Simulation summary

- WSi2, (001) film, about 8 Å thick, with As for the outermost Si: DFT-r2SCAN work function 4.95 eV
- Cu$_2$Sb, thin (100)-oriented layer, about 8 Å thick: DFT-r2SCAN work function 4.75 eV
- hexagonal ordered NiAs$_{0.5}$Sb$_{0.5}$ (space group No. 187), (11$\bar{2}$0) face, 5.6 Å film: DFT-r2SCAN work function 4.78 eV
- CuAl2-type CrSb$_2$, (101) face, 4.3 Å film: DFT-r2SCAN work function 4.16 eV
- Nb2C (space group P-3m1), (10-10) surface, 10.9 Å film: revPBE work function 2.58 eV
- orthorhombic VTiO$_4$ (space group No. 65), (100) face, 6.4 Å film: DFT-PBEsol work function 5.51 eV
- monoclinic SnHfS$_2$Te$_2$ (space group No. 6), freestanding sheet, 1 layer: PBE+D3(BJ) (remark: doubtful) work function 5.29 eV
- monoclinic ordered Zr$_{0.5}$Ti$_{0.5}$Se$_2$ (space group No. 10), freestanding sheet, 1 layer: DFT (LDA) work function 5.43 eV
- LaPd2Ge2 (space group I4/mmm), (100) surface, 8.8 Å film: DFT-r2SCAN work function 4.05 eV
- D022 Al$_3$Ta, (100) face, 11.5 Å film: DFT-r2SCAN work function 4.39 eV [measured: Al3Ta (phase not stated): work function = 3 eV (1500 K, approximate)]
- Pt2GeSi, (100) film, about 8 Å thick ({110} on the underlying tetragonal axes), with Ta for the outermost Ge: DFT-PBE work function 4.70 eV
- hexagonal WN (space group No. 187), (11$\bar{2}$0) face, 8.6 Å film: DFT-PBE work function 4.48 eV [measured: WN (phase not stated): work function = 5 eV (capacitor top electrode material)]